Compound & Case & Theory & Remark & Binding energy (positive if bound) relative to a free N atom (charge +1 before and after) [eV] \\
\hline
oxygen-vacancy–nitrogen complex near the interface of an amorphous HfO₂ film on amorphous Al₂O₃ & at a depth of 0.1 Å in amorphous Al₂O₃ from interface 1 & DFT (r2SCAN) & one site in one model; a nearby site is lower; a lower state of another sort isn't counted; not checked against measurements & 5.26 \\